4H-SiC, Cr at the Si position, 4H polytype, charge -2, spin 2, on the quasi-cubic site of Si, about C3v symmetry, nucleus: C with 3 Si at 1.81 to 1.83 Å and 1 Cr at 2.07 Å, 2.07 Å from the atom with the most spin, mean of 3 alike by DD-PBE0 on HSE06 geometries => isotropic HFCC for ¹³C -9.50 MHz, dipolar ¹³C hyperfine coupling constant T (A∥ = a_iso + 2T) -0.73 MHz, spin-up minus spin-down electron count in the atom's Voronoi cell 0.025 electrons
C in Fd-3m, Mg on C's site, charge +1, spin 3/2, about Td symmetry, nucleus: C with 3 C at 1.49 Å and 1 Mg at 1.87 Å, with the most spin, mean of 4 alike by r²SCAN on HSE06 geometries (remark: in a test radical the isotropic part was over 25% off the all-electron value) => isotropic HFCC for ¹³C 26.9 MHz, dipolar ¹³C hyperfine coupling constant T (A∥ = a_iso + 2T) 18.4 MHz